At the HSE06 on r2SCAN geometries level, an O atom (bonded to 1 In and 2 Ga; 3.34 Å from the defect) at interstitial H (charge +1; as a hydroxyl; nearest metals Ga at 2.3 Å, In at 2.4 Å, Ga at 2.5 Å, In at 2.7 Å and Ga at 2.8 Å) in amorphous In-Ga oxide (In:Ga = 1:5) (remark: such values missed their lab check; a learned potential made the glass) shows an oxygen-17 quadrupolar coupling C_Q of 4.04 MHz.
According to transition-state theory on r2SCAN+rVV10, the reaction AsH3(g) + Cl* → AsH2* + HCl(g) (exchange with a surface group; the molecule's H atom bonds to the surface group's Cl atom, and the rest of the molecule stays on the surface) at a surface Ga atom at the trench's edge on β2(2×4) GaAs (001) slab with an otherwise bare surface (neighbouring As atom carrying H, lateral cell area 2.55 nm²) (remark: not checked against measurements) has a log10 of the number of barrier crossings per second per free site from the gas at 1 Torr, 400 °C of -6.2, a log10 of the number of barrier crossings per second per free site from the gas at 1 Torr, 550 °C of -4.4, a log10 of the number of barrier crossings per second per free site from the gas at 1 Torr, 700 °C of -3.2, a log10 of the rate coefficient in s⁻¹ for crossing the barrier out of the adsorbed state at 400 °C of -1.0, a log10 of the rate coefficient in s⁻¹ for crossing the barrier out of the adsorbed state at 550 °C of 1.6 and a log10 of the rate coefficient in s⁻¹ for crossing the barrier out of the adsorbed state at 700 °C of 3.4.
According to PBEsol ΔSCF on r2SCAN+rVV10 geometries, a C atom (bonded to 3 H and O) of intact adsorbed MeOH on clean surface of HfO2 in the amorphous phase (at a coverage of 0.84/nm²) (remark: not checked against measurements; one small patch, and a learned potential made the glass; at best metastable, as a reacted form is lower) has a C 1s XPS chemical shift from C bound to 3 H and one O in gaseous methanol of -0.43 eV.
According to DD-r2SCAN, Al on N's site in wurtzite AlN (P63mc) (net spin 0 μB at charge +4 and 1 μB at charge +3) (remark: the same atoms are lower as another defect; one charge is never the lowest (negative U); an unsure charge correction; one vibration describes it poorly; such values missed their lab check) has a HR factor, q = +4, starting at the q = +3 geometry of 43, an effective harmonic phonon energy of the q = +4 potential energy curve in the +4/+3 configuration coordinate diagram of 32 meV, a HR factor, q = +3, starting at the q = +4 geometry of 44, an effective harmonic phonon energy of the q = +3 potential energy curve in the +4/+3 configuration coordinate diagram of 24 meV, a full width at half maximum of the emission band at 0 K for electron capture at charge +4 of 0.42 eV and a PL band width W(0 K) for hole capture by the +3 state of 0.44 eV.
According to LAK on r2SCAN geometries, an O atom (bonded to 2 In and 2 Ga at 1.85 to 2.45 Å) in a-InGaZnO (In:Ga:Zn = 3:1:1) (defect-free, melt-quenched sample 5) (remark: such values missed their lab check; a learned potential made the glass; the sign means little, as η is near 1) has an oxygen-17 quadrupolar coupling C_Q of -2.75 MHz.
According to r2SCAN, R3m InGaZnO4 with 11.1% of the Ga atoms replaced by Te (1.4×10²¹ cm⁻³) (Ga and Zn on separate crystal planes, periodically arranged neutral dopants, cell fixed to the undoped r2SCAN one, site point group m, spin-orbit interaction omitted) (remark: not checked against measurements; another form is close in energy, and other methods may prefer it; the conduction band edge is ill-defined) has a doping-induced shift of the lowest level of the split conduction band edge (minority spin) of -1.513 eV, a spectral weight, lowest split CBM level (minority spin) of 31 %, a doping-induced shift of the second-lowest level of the split conduction band edge (minority spin) of 0.502 eV and a spectral weight of the second-lowest CBM-derived level (minority spin) of 64 %.
According to PBEsol ΔSCF on r2SCAN+rVV10 geometries, a surface Ti atom (bonded to 8 Si, and to Cl of the adsorbate; 0.1 Å above the adsorbate-free surface's top heavy atom; one of 2 alike) beside reacted MoCl5 (split into Cl3Mo (on Si and Ti) and 2 × Cl (on Ti)) on bare, unpassivated (001) surface of the C54 polymorph of TiSi2 (at a coverage of 0.64/nm²) (remark: its lab check passed, but had no case like this; the thin slab distorts; the surface is metastable, as it has a lower form; may be in another magnetic state; its calibration, in a metal, may not carry over; other products may be lower) has an E_B(Ti 2p3/2) (E_F = 0, calibrated to one experimental line) of 454.15 eV.
At the HSE06 level, Ca at the Al position complexed with Si at the Al position in sapphire (Al2O3) (most stable configuration of each charge state) (remark: the supercell may bias an open shell's anisotropy; not checked against measurements) shows a formation energy relative to the unstrained crystal at -1.5% hydrostatic volume strain, charge +1, Fermi energy at the valence band edge of 225 meV, a formation energy relative to the unstrained crystal at +1.5% hydrostatic volume strain, charge +1, Fermi energy at the valence band edge of -224 meV, a change in defect formation energy at -2% biaxial strain in the (001) plane for charge state +1, with the Fermi level at the VBM of 570 meV, a change in defect formation energy at +2% biaxial strain in the (001) plane for charge state +1, with the Fermi level at the VBM of -356 meV, a ΔE_form (-1% strain, uniaxial stress ∥ [100], q = +1, E_F at VBM, most stable orientation) of 77 meV and a ΔE_form (+1% strain, uniaxial stress ∥ [100], q = +1, E_F at VBM, most stable orientation) of -95 meV.
According to r2SCAN, B diffusion along the coincidence interface of Cu(111) with Ru(0001) (matched at 13:12 surface cells, rotated by 16.1°, Ru strained by -2.7% and -2.7%) (remark: this method missed its lab check; an idealized interface) has an E_m of interstitial B along [-101] of 0.81 eV and an E_m of interstitial B along [1-21] of 0.81 eV.
According to HSE06 at r2SCAN's lattice, Al on a lattice site complexed with N on a lattice site in cubic C (Fd-3m, no. 227) (charge -2, Cs symmetry, local vibrational mode: the only one) has a harmonic vibrational frequency (96-site supercell, single k-point) of 1553 cm-1.
At the r2SCAN+rVV10 level, CO adsorbed on Ge(111), with one Cl on each top Ge atom (coverage 0.80 per nm², intact) shows a deformation energy of the surface of 0.00 eV, a deformation energy of the adsorbate of 0.00 eV, an interaction energy of the deformed adsorbate and surface of -0.09 eV, a ΔE_c,nl on adsorption (nonlocal dispersion term) of -0.06 eV, a ΔZPE of adsorption of 0.01 eV and a highest-frequency harmonic mode of the adsorbate of 2192 cm-1.
According to HSE06 ΔSCF on r2SCAN+rVV10 geometries, a Ta atom (in C10H29N5Ta; bonded to 5 N, and to N of the surface) of reacted Ta(NMe2)5 (split into C8H23N4Ta (on N and Si), H (on N) and C2H6N (on Si)) on bare β-Si3N4 (0001) surface (at a coverage of 0.67/nm²) (remark: not checked against measurements; the surface is metastable, as it has a lower form; other products may be lower; less sure for a transition metal in a compound) has a Ta 4f7/2 core-level binding-energy shift relative to Ta with 5 N neighbours in gaseous PDMAT of 2.05 eV.